At the r2SCAN+D3(BJ) level, InGa₅P₅As (space group P3m1, No. 156) shows a theoretical widest gap near the Fermi level of 1.191 eV and a theoretical gap between filled and empty levels of 1.191 eV.

At the GGA-PBE level, a film, in (001) orientation, of Sr₂FeO₄ (thickness ≈ 12 Å, indices referred to the ordered cell) (remark: doubtful) shows a density of states within about 0.2 eV of the Fermi level of 0.233 states/eV per atom and a spin polarisation near the Fermi level of -38.43 %.

According to GGA-PBE, the (010) surface plane of InS (indium monosulfide) (space group Pnnm, No. 58) (thickness t = 16.0 Å) has a mean distance to the nearest neighbour of 2.570 Å, a distance between the film's outermost nuclei of 13.22 Å and a shortest distance between two atoms of 2.552 Å.

At the r2SCAN+D3(BJ) level, a sheet of CdCl2 (space group R-3m) (4 layers) shows an electron affinity of 4.02 eV.

At the LDA level, the (010) surface plane of TiVSi₄ (space group Amm2, No. 38) (thickness t = 6.9 Å) shows a work function of 4.73 eV.

At the PBE+D3(BJ) level, HfPtS₄ (space group P2/m, No. 10) shows a volume of 19.8 Å³ per atom.

According to PBE+D3(BJ), substitutional lead on the bismuth site (site 2 of 3) in nevskite (bismuth monoselenide) (sublattice concentration 1/18) (remark: doubtful: the moment doesn't fit the electron count, so bands are partly filled on this k-mesh) has a net spin moment of the cell of 0.501 μB and a largest spin moment on one atom of 0.035 μB.

According to GGA-PBE, the (100) surface plane of CuZnAl₄ (space group I422, No. 97) (thickness t = 9.3 Å) has a density of states within about 0.2 eV of the Fermi level of 0.403 states/eV per atom.